First-principles data

formula & symmetry & case & theory & remark & highest-frequency Γ mode without LO–TO splitting [cm⁻¹] \\
\hline
AgZnCl3 & Cmc21, #36 & - & HSE06+D3(BJ) & without LO-TO splitting & 320 \\
TaNbSi2C4 & P3m1, #156 & -1.5% biaxial strain parallel to (10-10) & PET-OMat-S (machine-learned potential) & without LO-TO splitting & 744 \\
YScCu & I4mm, #107 & - & HSEsol & without LO-TO splitting & 208 \\
RhIn2 & Cmc21 & +1.5% uniaxial strain along [001] & HSE06 & without LO-TO splitting & 223 \\
InGa2AlAs4 & Pmm2, #25 & - & r²SCAN & without LO-TO splitting & 372 \\
Pb2SiGe3 & Cm, #8 & - & PBEsol & without LO-TO splitting & 359 \\
PbRuTeO6 & P312, #149 & (0001) in-plane biaxial strain of +2%, no out-of-plane cell relaxation & r²SCAN & without LO-TO splitting & 638 \\
MgGeN2 & I-42d, #122 & - & PBEsol & without LO-TO splitting & 736 \\
IrAsS & Pca21, #29 & - & r²SCAN & without LO-TO splitting & 396 \\
LaAu2AgZn2 & P-3m1, #164 & - & PBEsol & without LO-TO splitting & 172 \\
InGa5Bi6 & P3m1, #156 & -1% biaxial strain parallel to (0001) & PET-OMAD-S (machine-learned potential) & without LO-TO splitting & 176 \\
SnGe & P3m1, #156 & pressurized to 1.5 GPa & r²SCAN & without LO-TO splitting & 245 \\
Sb2Ti4O11 & C2/m, #12 & - & CAM-B3LYP & without LO-TO splitting & 958 \\
In2Al2As3Sb & Amm2, #38 & - & r²SCAN & without LO-TO splitting & 342 \\
AuInGeO4 & I-4, #82 & lattice parameters set to AgInGeO4 values & PBEsol & without LO-TO splitting & 747 \\
W3Ta8Mo & Immm, #71 & pressurized to 8 GPa & PET-OMAD-S (machine-learned potential) & without LO-TO splitting & 228 \\
ZnCN2 & R-3m, #166 & - & PBEsol & without LO-TO splitting & 2084 \\
Ru2Al3 & I4/mmm, #139 & - & r²SCAN & without LO-TO splitting & 414 \\
CuAl2-type Ta2Ni & - & +1.5% biaxial strain parallel to (001) & EAM (force field) & without LO-TO splitting & 313 \\
Co2NiAl & P4/mmm, #123 & pressurized to 12 GPa & HSE06 & without LO-TO splitting & 368 \\
MgCd2WO6 & R3, #146 & pressurized to 5 GPa & PBEsol & without LO-TO splitting & 825 \\
BSi2As & I-42d & - & PBEsol & without LO-TO splitting & 747 \\
TaSnSe2 & P-6m2, #187 & [1-100] axis strained uniaxially by -2.25% & MACE-MPA-0 (machine-learned potential) & without LO-TO splitting & 255 \\
MgHgZn2Te4 & R3m, #160 & - & r²SCAN & without LO-TO splitting & 272 \\
Pb5SnS2Te4 & Pm & - & PBEsol & without LO-TO splitting & 176 \\
Pt4AgTiCu4 & Pmmm & -3% biaxial strain in the (100) plane & CHGNet 0.3.0 (machine-learned potential) & without LO-TO splitting & 214 \\
Be2ZnCdS4 & Pc, #7 & - & SevenNet-0 (machine-learned potential) & without LO-TO splitting & 536 \\
Zn4Si & I-42m, #121 & - & PET-OMat-S (machine-learned potential) & without LO-TO splitting & 292 \\
Pd5Sn & C2/m & +1.5% biaxial strain in the (010) plane & r²SCAN & without LO-TO splitting & 200 \\
SrMgAg5 & I-4m2 & +0.75% uniaxial strain along [001] & PET-OMAD-S (machine-learned potential) & without LO-TO splitting & 268 \\
TiSb2O6F2 & P-3, #147 & - & r²SCAN+D3(BJ) & without LO-TO splitting & 862 \\
Rb2Na2HgAs2 & R-3m, #166 & - & HSE06 & without LO-TO splitting & 237 \\